Simulation summary

1. RbNaCO3 (space group P63/mmc): r2SCAN calculated density 3.36 g/cm3, energy above the convex hull of competing phases 6 meV atom⁻¹, E_coh 4.87 eV atom⁻¹
2. delta-TaN: r2SCAN+rVV10 calculated density 15.34 g/cm3, energy above the convex hull of competing phases 384 meV atom⁻¹, E_coh 7.61 eV atom⁻¹, total DOS at the Fermi energy 0.36 per eV per atom [expt.: density = 15.6 g/cm³ (δ, fcc); TaN (hexagonal, P-62m): cohesive energy = 7.8 eV per atom (atomization enthalpy at 298 K, thermochemical cycle)]
3. SrScF5 (space group C2/c): r2SCAN calculated density 4.41 g/cm3, E_coh 5.72 eV atom⁻¹
4. Sn₂TeO₇ (space group #122): r2SCAN+rVV10 calculated density 6.84 g/cm3, energy above the convex hull of competing phases 45 meV atom⁻¹, E_coh 4.47 eV atom⁻¹